formula, space group, case, method, remark, result
Hf2TiN3, I4/mmm, interstitial S, DFT (r2SCAN), -, volume that one added S atom takes up 21.2 Å³; change of the cell's net moment with one S atom added 0.00 μB
V5C2, C2/c, interstitial S, DFT (r2SCAN), -, volume that one added S atom takes up 14.3 Å³; change of the cell's net moment with one S atom added 0.00 μB
SrNbO3, Pnma, S at an interstitial site, DFT (r2SCAN), -, volume that one added S atom takes up 15.7 Å³; change of the cell's net moment with one S atom added 0.05 μB
Y4Si3, I-43d, interstitial S, DFT (r2SCAN), with one Si atom pushed out of its site, volume that one added S atom takes up 15.6 Å³
MnP-type nickel monosilicide, -, S at an interstitial site, DFT (r2SCAN), -, volume that one added S atom takes up 21.3 Å³; change of the cell's net moment with one S atom added 0.00 μB
Nb3B2, P4/mbm, S at an interstitial site, DFT (r2SCAN), with one B atom pushed out of its site, volume that one added S atom takes up 16.8 Å³
YSi3, I4/mmm, S at an interstitial site, DFT (r2SCAN), -, volume that one added S atom takes up 25.0 Å³; change of the cell's net moment with one S atom added 0.00 μB
MgZr4N5, I4/m, S at an interstitial site, DFT (r2SCAN), with one N atom pushed out of its site, volume that one added S atom takes up 22.1 Å³
Cu3SbTe4, I-42m, S at an interstitial site, r2SCAN+rVV10, -, volume that one added S atom takes up 11.9 Å³; change of the cell's net moment with one S atom added 0.00 μB
Ge2SbTe4, C2/m, S at an interstitial site, r2SCAN+rVV10, -, volume that one added S atom takes up 43.9 Å³; change of the cell's net moment with one S atom added 0.00 μB
Pt13B2, P-1, S at an interstitial site, DFT (r2SCAN), -, volume that one added S atom takes up 17.2 Å³; change of the cell's net moment with one S atom added 0.00 μB
NbW5, Cmmm, S at an interstitial site, DFT (r2SCAN), -, volume that one added S atom takes up 19.7 Å³; change of the cell's net moment with one S atom added 0.00 μB
TaW7, Im-3m, S at an interstitial site, DFT (r2SCAN), -, volume that one added S atom takes up 20.1 Å³; change of the cell's net moment with one S atom added 0.00 μB
ZrTa2C, Cmmm, S at an interstitial site, DFT (r2SCAN), with one C atom pushed out of its site, volume that one added S atom takes up 16.6 Å³
PdAs2O6, P-31m, interstitial S, DFT (r2SCAN), -, volume that one added S atom takes up 34.4 Å³; change of the cell's net moment with one S atom added 6 μB
Ti3ZnN, Cmcm, S at an interstitial site, DFT (r2SCAN), with one N atom pushed out of its site, volume that one added S atom takes up 18.9 Å³
Hf2Ta2C3, C2/m, S at an interstitial site, DFT (r2SCAN), with one C atom pushed out of its site, volume that one added S atom takes up 7.5 Å³
Ti2CN, R-3m, S at an interstitial site, DFT (r2SCAN), -, volume that one added S atom takes up 22.5 Å³; change of the cell's net moment with one S atom added 0.00 μB
alpha-PbO2, Pbcn, interstitial S, DFT (r2SCAN), -, volume that one added S atom takes up 61.6 Å³; change of the cell's net moment with one S atom added 0.00 μB
Nb2Mo2AlC3, P63/mmc, S at an interstitial site, DFT (r2SCAN), -, volume that one added S atom takes up 10.9 Å³; change of the cell's net moment with one S atom added 0.00 μB